Simulation summary

ZnNi3O7 (space group R-3) was studied in Slack's formula on r2SCAN+U's elastic constants, where its Slack-model lattice thermal conductivity κ_L at 300 K equals 1.7 W/m-K.
a (110)-oriented K3N3W surface (space group C2/m) was studied in r²SCAN, where its surface formation energy equals 0.4 J/m^2.
GePtS (space group Pca2_1) (temperature: 300) was studied in r2SCAN+rVV10, where its c-axis lattice thermal conductivity at 300 K from the Boltzmann transport equation with r2SCAN equals 29.08 W/m-K.
Within r²SCAN, MgNb2O4 (space group Pbcn) is found to have an E_f of -2.7 eV per atom.
Hg2CdZnSe4 (space group P-42m) (temperature: 300) was studied in r2SCAN+rVV10, where its c-axis lattice thermal conductivity at 300 K from the Boltzmann transport equation with r2SCAN equals 0.55 W/m-K.
Co4FeGa2V (space group I4_1/amd) was studied in phonons alone in PBEsol, with the spins held in order, at 300 K, where its electron-phonon resistivity ρ_e-ph at T = 300 K equals 35.71 μΩ·cm.
FNbO (space group P6_3mc) was studied in HSE06, where its calculated E_g (direct) equals 1.91 eV and its calculated band-gap energy (incl. SOC) equals 1.86 eV.
Within strained cells' stresses (r2SCAN+rVV10), LaNaSn3Te5 (space group R3m) (temperature: 600, bands: hse06, carriers: electrons, doping: 19) is found to have a longitudinal modulus C_L as entered in AMSET of 61 GPa.
Within r²SCAN, the (110) surface of Ca2Cu9Au (space group Pmmm) is found to have a surface formation energy of 1.3 J/m^2.
Within r2SCANh, B6Cu4InSe6 (space group R-3) is found to have a calculated E_g (direct) of 1.11 eV, a density of 4.70 g/cm³ and an E_hull (compound itself excluded from the hull) of 74 meV per atom.
Within r²SCAN, the (100) surface of Cs3Ag (space group P21/m) is found to have a surface formation energy of 0.1 J/m^2.
Within r²SCAN, NiSn6Tm2 (space group Cmmm) is found to have a density of 8.68 g/cm³, an E_hull (compound itself excluded from the hull) of -3 meV per atom and a DOS at E_F of 0.31 per eV per atom.
Au3InO6 (space group C2/m) was studied in HSE06, where its calculated band-gap energy equals 2.5 eV.
F3LiMn (space group Pnma) was studied in r2SCAN+U, where its density equals 3.92 g/cm³ and its E_hull (compound itself excluded from the hull) equals 19 meV per atom.
S2SeZn3 (space group Cmc2_1) was studied in r²SCAN, where its density equals 4.56 g/cm³, its E_hull (compound itself excluded from the hull) equals 8 meV per atom and its crystal binding energy relative to isolated atoms equals 3.07 eV per atom.
As5Br4Ga5H5I (space group Cm) was studied in r2SCAN+rVV10, where its compression modulus equals 27 GPa.
Within r²SCAN, CdLuTl5Zr (space group Pmmm) is found to have a V/N of 24 A^3/atom.
Within r²SCAN, the (10-2) surface of Hf2ZrTaB4 (space group Pm) is found to have a surface formation energy of 2.6 J/m^2.
chalcopyrite LiInS2 (space group I-42d) was studied in r²SCAN, where its compression modulus equals 40 GPa.
Within r²SCAN, fluorite-type H2Zr is found to have a net magnetization of 0.0 μ_B/atom.
KZn4As3 (space group R-3m) was studied in r2SCAN+rVV10, where its E_f equals -0.4 eV per atom.
Ba3Cu2Pd2 (space group R-3m) (spin-orbit: if heavy) was studied in phonons alone in r2SCAN, at 300 K, where its electron-phonon resistivity ρ_e-ph at T = 300 K equals 24.74 μΩ·cm and its electron MFP at 300 K (r²SCAN, incl. SOC correction if any) equals 10.8 nm.
Within Ziman's formula (on r2SCAN's electron-phonon coupling, with PBEsol's spin-orbit correction), BCaPt2 (space group P6_222) (spin-orbit: if heavy) is found to have a (1/ρ)(dρ/dT) of the phonon-limited resistivity at 300 K in r2SCAN with any SOC correction of 0.390 % per K.
zinc blende PTl was studied in HSE06+D3, where its density equals 7.47 g/cm³ and its E_hull (compound itself excluded from the hull) equals 209 meV per atom.
Within r2SCAN with the gap of HSE06, with independent particles, CaLaAgSeS2 (space group Pnma) (gap: HSE06, wavelength: 248, period: 100, width: 27, height: 150) is found to have an optical constant n of the film at a wavelength of 248 nm of 2.80 and an optical constant k of the film at 248 nm of 1.55.
Within r2SCAN+rVV10, Sc3Zr2N5 (space group I4/mmm) is found to have a net magnetization of 0.0 μ_B/atom.
Within r2SCAN+rVV10, BiBrNd (space group P4/nmm) is found to have a current spin polarisation (positive for majority spin) of 0.00 %, an rms Fermi velocity of 6.56 10⁵ m/s, a ħω_p (minimum over directions) of 1.09 eV, a ρ_0λ of 22.9 10⁻¹⁶ Ω m², a best-axis resistivity scaling figure of merit ρ_0 × λ of 16.2 10⁻¹⁶ Ω m² and a (ρλ)_max (worst axis) of 139.5 10⁻¹⁶ Ω m².
Within r²SCAN, a (100)-oriented Ba2O16Te7 surface (space group C2) is found to have a surface formation energy of 0.3 J/m^2.
Within r²SCAN, the (201) surface of MnCr2O6 (space group P42/mnm) is found to have a workfunction of 6.5 eV.
Within r2SCAN+rVV10, C29H4 (space group P-1) is found to have a density of 2.17 g/cm³, an E_hull (compound itself excluded from the hull) of 31 meV per atom, a crystal binding energy relative to isolated atoms of 7.07 eV per atom and a DOS at E_F of 0.00 per eV per atom.
CsFeS3Y (space group Cmcm) was studied in r2SCAN+rVV10, where its density equals 3.88 g/cm³, its E_hull (compound itself excluded from the hull) equals 30 meV per atom and its crystal binding energy relative to isolated atoms equals 4.84 eV per atom.
N2ScTi (space group R-3m) was studied in r²SCAN, where its r2SCAN electron-phonon resistivity at 300 K in the lowest-resistivity direction equals 14.61 μΩ·cm, its ρ_max/ρ_min over crystal directions in r2SCAN equals 1.07, its phonon-limited resistivity at 77 K from the Ziman formula (r2SCAN) equals 0.74 μΩ·cm, its phonon-limited (1/ρ)(dρ/dT) at T = 300 K from r2SCAN equals 0.489 % per K, its τ_Drude (300 K, r2SCAN) equals 9.7 fs and its ħω_p (r²SCAN) equals 5.74 eV.